First-principles data

compound & space group & method & remark & result \\
\hline
P-6m2 InSe(0001) on P-3m1 BaMg2P2(0001) & - & r2SCAN+rVV10 with HSE06 band edges & - & valence band offset of InSe with respect to BaMg$_2$P$_2$ -1.01 eV; conduction band offset of InSe with respect to BaMg$_2$P$_2$ -1.67 eV \\
P6422 TaSi2(10-10) on I-4 BAsO4(100) & - & r2SCAN+rVV10 with HSE06 band edges & this method failed a lab check: a barrier's change between two metals on one substrate & Schottky barrier to the conduction band 2.32 eV; Schottky barrier to the valence band 4.42 eV \\
P3121 GaAsO4(01-12) on P2/c ScTaO4(010) & - & r2SCAN+rVV10 with HSE06 band edges & - & valence band offset of GaAsO$_4$ with respect to ScTaO$_4$ -0.124 eV; conduction band offset of GaAsO$_4$ with respect to ScTaO$_4$ -0.607 eV \\
R-3c PrAlO3(10-11) on P21/c La2Si2O7(001) & - & r2SCAN+rVV10 & - & work of interfacial separation 2.22 J/m2; smallest cross-interface atomic separation 1.88 Å \\
Os(0001) on YOF(0001) (rhombohedral oxyfluoride structure) & - & r2SCAN+rVV10 & - & vertical distance across the interface 2.29 Å \\
cubic NdB$_6$(111) on cubic TiC(100) & - & r2SCAN+rVV10 & - & work of interfacial separation 1.85 J/m2; smallest cross-interface atomic separation 1.65 Å; contact potential difference V$_{CPD}$ -0.645 eV \\
orthorhombic Ba$_2$ZnSb$_2$(010) on trigonal CdAs$_2$O$_6$(10$\bar{1}$2), fit 2 & - & r2SCAN+rVV10 & - & work of interfacial separation 1.60 J/m2; smallest cross-interface atomic separation 2.52 Å; interface dipole (ID) -2.68 eV \\
1:2 ordered perovskite Ba$_3$MgNb$_2$O$_9$(11$\bar{2}$0) grown on tetragonal HfO$_2$(100) & - & r2SCAN+rVV10 with HSE06 band edges & - & valence band offset of Ba$_3$MgNb$_2$O$_9$ with respect to HfO$_2$ 0.335 eV; conduction band offset of Ba$_3$MgNb$_2$O$_9$ with respect to HfO$_2$ -1.71 eV \\
SrNi4Sn2 & I4/mcm & r2SCAN & - & net spin moment 0.00 μB per atom \\
Pnma CaSnO3(010) on I-42d CuAlS2(101) & - & r2SCAN+rVV10 with HSE06 band edges & - & valence band offset of CaSnO$_3$ with respect to CuAlS$_2$ -2.55 eV; conduction band offset of CaSnO$_3$ with respect to CuAlS$_2$ -1.48 eV \\
InAs/In0.25Al0.25Ga0.5As0.3125Sb0.6875 on In0.625Al0.375As(001) & - & HSE06+SOC & - & conduction band offset of In$_{0.25}$Al$_{0.25}$Ga$_{0.5}$As$_{0.3125}$Sb$_{0.6875}$ with respect to InAs 0.900 eV; valence band offset of InAs with respect to In$_{0.25}$Al$_{0.25}$Ga$_{0.5}$As$_{0.3125}$Sb$_{0.6875}$ -0.399 eV; calculated band gap E$_g$ of InAs 0.319 eV; calculated band gap E$_g$ of In$_{0.25}$Al$_{0.25}$Ga$_{0.5}$As$_{0.3125}$Sb$_{0.6875}$ 0.819 eV \\
trigonal BaMg$_2$Sb$_2$(0001) on tetragonal BaTiO$_3$(100) & - & r2SCAN+rVV10 & - & work of interfacial separation 1.33 J/m2; smallest cross-interface atomic separation 2.04 Å; interface dipole (ID) -0.113 eV \\
α-Mg$_3$Sb$_2$(10$\bar{1}$1) grown on tetragonal SnO$_2$(100) & - & r2SCAN+rVV10 with HSE06 band edges & - & valence band offset of Mg$_3$Sb$_2$ with respect to SnO$_2$ 3.78 eV; conduction band offset of Mg$_3$Sb$_2$ with respect to SnO$_2$ 1.44 eV \\
monoclinic XeF$_4$(10$\bar{2}$) on tetragonal BaTiO$_3$(110) & - & r2SCAN+rVV10 & - & work of interfacial separation 1.57 J/m2; smallest cross-interface atomic separation 1.91 Å; interface dipole (ID) 2.21 eV \\
Ti(0001) on LaScO3(010) (orthorhombic perovskite structure) & - & r2SCAN+rVV10 & - & vertical distance across the interface 1.23 Å \\
orthorhombic AuSn$_4$(010)/tetragonal Ba$_2$ZrO$_4$(001) & - & r2SCAN+rVV10 with HSE06 band edges & this method failed a lab check: a barrier's change between two metals on one substrate & Schottky barrier to the conduction band 1.75 eV; Schottky barrier to the valence band 2.86 eV \\
pyrochlore yttrium hafnate & Fd$\bar{3}$m & r2SCAN & - & K$_0$ 182 GPa \\
P4/mbm V3B2(110) on Fm-3m Cu(110) & - & r2SCAN+rVV10 & - & work of interfacial separation 4.30 J/m2; smallest cross-interface atomic separation 2.04 Å; contact potential difference V$_{CPD}$ -0.550 eV \\
rock-salt KH(100) on tetragonal CuGaSe$_2$(110), fit 2 & - & r2SCAN+rVV10 & - & work of interfacial separation 0.590 J/m2; smallest cross-interface atomic separation 1.57 Å; interface dipole (ID) -1.19 eV \\
Ni$_3$Fe deposited on a-HfSiO$_4$ & - & r2SCAN & a learned potential made the glass & work function Φ of the detached electrode 4.38 eV; ideal work of separation with unrelaxed surfaces 1.11 J/m2 \\
Im-3 IrAs3(100) on Fm-3m MgO(100) & - & r2SCAN+rVV10 & - & work of interfacial separation 0.373 J/m2; smallest cross-interface atomic separation 3.00 Å; interface dipole (ID) 0.518 eV \\
Zr-terminated SrZrO$_3$(010) with a TiN(001) overlayer & - & r2SCAN+rVV10 & - & vertical distance across the interface 2.11 Å \\
rock-salt TbTe(100) on cubic InAs(100) & - & r2SCAN+rVV10 & - & smallest cross-interface atomic separation 3.04 Å; interface dipole (ID) -0.370 eV \\
Fm-3m Cu(111) on R-3m NaLuS2(0001) & - & r2SCAN+rVV10 & this method failed a lab check: work of separation & work of interfacial separation 0.453 J/m2 \\
orthorhombic KAs(001) on orthorhombic YF$_3$(010) & - & r2SCAN+rVV10 & - & work of interfacial separation 0.267 J/m2; smallest cross-interface atomic separation 2.56 Å; interface dipole (ID) -0.739 eV \\
tetragonal CuBSe$_2$(101) grown on cubic GaN(110) & - & r2SCAN+rVV10 with HSE06 band edges & - & valence band offset of CuBSe$_2$ with respect to GaN 1.66 eV; conduction band offset of CuBSe$_2$ with respect to GaN 0.998 eV \\
rhombohedral Y$_2$C(10$\bar{1}$4) on fluorite CaF$_2$(110) & - & r2SCAN+rVV10 & - & smallest cross-interface atomic separation 2.37 Å; interface dipole (ID) 1.92 eV \\
h-YInO$_3$(11$\bar{2}$0) grown on cubic ZnSe(110) & - & r2SCAN+rVV10 with HSE06 band edges & - & valence band offset of YInO$_3$ with respect to ZnSe -1.53 eV; conduction band offset of YInO$_3$ with respect to ZnSe -0.295 eV \\
orthorhombic YSi(001) on tetragonal Sr$_2$ZnN$_2$(001), fit 2 & - & r2SCAN+rVV10 & - & smallest cross-interface atomic separation 2.21 Å; interface dipole (ID) 2.58 eV \\
BN/ZrNBr vdW heterojunction & - & r2SCAN+rVV10 & - & binding energy E$_b$ 15.1 meV Å⁻²; d$_{interlayer}$ 3.42 Å; interfacial dipole shift -0.0669 eV \\
La$_2$Ir$_2$Si & C2/c & r2SCAN & the crystal is unstable & −ΔE for reaction with Mg(s) 0.65 eV per Mg atom \\
trigonal Ag$_2$F(01$\bar{1}$1) on cubic CdSe(110), fit 2 & - & r2SCAN+rVV10 & this method failed a lab check: work of separation & work of interfacial separation 0.844 J/m2 \\